Calculated properties

Within DD-r²SCAN, oxygen-site nitrogen (N(O)) in rhombohedral perovskite AlLaO₃ (lowest-energy structure taken separately for each charge) (remark: rough, as the host's stress is far from linear; not checked against measurements) is found to have a lowest eigenvalue of the elastic dipole tensor in charge state -1, with the Fermi level at the VBM (positive for lattice expansion) of 1.8 eV, a median eigenvalue of Pij for q = -1 and EF = Ev (positive = lattice expansion) of 2.7 eV and a maximum principal elastic dipole, charge -1, EF − E_VBM = 0 (positive for expansion) of 7.3 eV. The band of the bend of SiH bonded to three Si (6 modes per cell) at the reacting site after the step Si-H* + MoO2Cl2 → Si-MoO2Cl* + HCl on fully H-covered Si(111) surface (one terminal H per first-layer Si) (in-plane cell area of 1.2 nm²) was studied in PBEsol (remark: not checked against measurements; the product may have lower forms), where its absolute IR intensity A per cell (E-field perpendicular to the surface) equals 0.2 km/mol. An O atom (bonded to 1 In and 3 Ga; to 1 In and 2 Ga without the defect; 3.02 Å from the defect) at interstitial H (charge -1; as a hydroxyl; nearest metals Ga at 2.3 Å, Ga at 2.5 Å, In at 2.7 Å, Ga at 2.9 Å and In at 3.1 Å) in indium gallium oxide (amorphous, 1 In per 2 Ga) was studied in HSE06 on r²SCAN geometries (remark: such values missed their lab check; a learned potential made the glass; metals trap two of the electrons, and in HSE06 such forms are almost never as stable as charge +1), where its nuclear quadrupole coupling constant C_Q of ¹⁷O equals -3.78 MHz. A15 Mo3Sn (Pm-3n) was studied in r2SCAN, where its lattice parameter a equals 5.093 angstrom. Experiment gives it a = 5.09 Å (A15). gaseous Zr(CH2SiMe3)Cl3 was studied in PBE0-D3(BJ), where its μ equals 2.19 D, its highest occupied molecular orbital eigenvalue, ε_HOMO equals -7.96 eV, its calculated E_LUMO − E_HOMO equals 5.83 eV, its zero-point energy (ZPE) equals 367.2 kJ/mol, its absolute entropy at 298 K (standard state) equals 538 J/(mol K) and its harmonic wavenumber of the strongest infrared band equals 915 cm⁻¹. Within DD-PBE0, F on O's site in amorphous In-Ga-Zn oxide (In:Ga:Zn = 5:1:6) (at an O site originally bonded to Zn at 1.91 Å, Zn at 1.93 Å, Zn at 1.94 Å, Zn at 1.98 Å) (remark: a learned potential made the glass; not checked against measurements; one site in one model) is found to have a reaction energy Er for occupying the vacant O site from ½F₂ (charge state going from 0 to +1, electron chemical potential at the CBM, negative if downhill) of -4.09 eV and a reaction energy Er for occupying the vacant O site from ½F₂ (charge state going from +2 to +1, electron chemical potential at the CBM, negative if downhill) of -4.94 eV. One impact of a neutral 25 eV F atom on pristine tungsten (110) surface (incident along the normal, on a line that passes 0.87 Å from W at the top and 0.84 Å from W 2.1 Å below the top, slab at 0 K, at the moment of the greatest force on the projectile) was studied in r2SCAN (remark: not checked against measurements; one trajectory, not a mean), where its potential energy relative to the slab at rest and the projectile at infinity equals 12.69 eV. The reaction P-O + HF → P-F + H-O of one molecule with one P-O bond in Si₃₂P₄O₇₄ supercell representing PSG with Si/P = 8 (at a single typical bond 1.57 Å long, where the attacked phosphorus has 4 P–O bonds and the leaving oxygen has 1 O–P and 1 O–Si bonds 132° apart) was studied in r²SCAN on r²SCAN+rVV10 geometries (remark: not checked against measurements; the glass is a bond-switching model), where its pre-reactive complex energy relative to the separated reactants (free molecule and empty glass) equals -0.22 eV. Within CCSD(T)//PBE0-D3(BJ), the gas-phase reaction Ru(CO)4(PH3) → Ru(CO)3(PH3) + CO is found to have an enthalpy of bond dissociation at 298 K of 126.0 kJ/mol. Within r²SCAN on r²SCAN+rVV10 geometries, an F atom (bonded to Si, and to Mo of the surface) of intact adsorbed SiF4 on p(2×1)-O/Mo(110) (0.5 ML, threefold hollow) (adsorbate coverage of 0.89 per nm²) (remark: partly dissociated, with a bond stretched by over 18%; at best metastable, as a reacted form is lower) is found to have a F Bader charge (ground state) of -0.78 e, a final-state Bader charge of F, including the core-hole charge of -0.07 e and a Bader electron gain ΔN of the adsorbate in response to core ionization (overestimates the transferred charge) of 0.28. Within r2SCAN, a Ga atom (neighbours O at 1.83, 1.85 and 1.87 Å; nearest metal Zn at 2.88 Å; 1.8 Å from the defect) with the most spin in its sphere at an O vacancy (charge +1; the missing O was bonded to 1 Ga and 2 Zn; nearest metals Ga at 1.8 Å, Zn at 2.1 Å, Zn at 2.2 Å, Ga at 2.9 Å and Ga at 3.3 Å) in gallium zinc oxide (amorphous, 1 Ga per 1 Zn) (remark: a learned potential made the glass; this form is never the stable one in HSE06) is found to have a s-like net spin within the atom's PAW radius of 0.057 electrons, a p-projected spin density integrated over the atomic PAW sphere of 0.059 electrons and a nd↑ − nd↓ in the atom's PAW sphere of 0.019 electrons. Within BEEF-vdW on rev-vdW-DF2 geometries, an ordered monolayer of the silanetriol C10H7F17O3Si (O-H* + R-Si(OH)3 → O-Si(OH)2R* + H2O, R = 1H,1H,2H,2H-perfluorodecyl) on (101) face of α-cristobalite (SiO₂) bearing 4.9 single silanol groups per square nanometre (surface density 2.45 molecules per nm², 1 in each cell) (remark: this kind of calculation missed its lab check; such changes were mostly too negative; the silanes aren't cross-linked) is found to have a change in work function after coating, taken as the vacuum-level step with band bending neglected of 0.88 eV.